Simulation summary

With the RPA on formation and cohesion (on r2SCAN's orbitals), we obtain for Sr2HfRuO6 [I4/m] a RPA atomization energy per atom of 5.86 eV per atom and a ΔEf^RPA of -2.79 eV per atom. With the RPA on formation and cohesion (on r2SCAN's orbitals), we obtain for rhombohedral Li2Sc3AsS4 [R-3m] a RPA atomization energy per atom of 4.67 eV per atom. With the RPA on formation and cohesion (on r2SCAN's orbitals), we obtain for alpha-AlAsO4 a RPA atomization energy per atom of 4.93 eV per atom. With the RPA on formation and cohesion (on r2SCAN's orbitals), we obtain for ZrNiSn half-Heusler a RPA atomization energy per atom of 5.28 eV per atom. With the RPA on formation and cohesion (on r2SCAN's orbitals), we obtain for hexagonal Sc2BiTe [P-6m2] a RPA atomization energy per atom of 4.22 eV per atom and a ΔEf^RPA of -1.07 eV per atom. Calculations on rhombohedral SrCu4As2 [R-3m] with the RPA on formation and cohesion (on r2SCAN's orbitals) yield a RPA atomization energy per atom of 3.31 eV per atom. Calculations on tetragonal Ir2MnSn [I4/mmm] with the RPA on formation and cohesion (on r2SCAN's orbitals) yield a RPA atomization energy per atom of 5.43 eV per atom. With the RPA on formation and cohesion (on r2SCAN's orbitals), we obtain for MnB4 [Pnnm] a RPA atomization energy per atom of 5.18 eV per atom.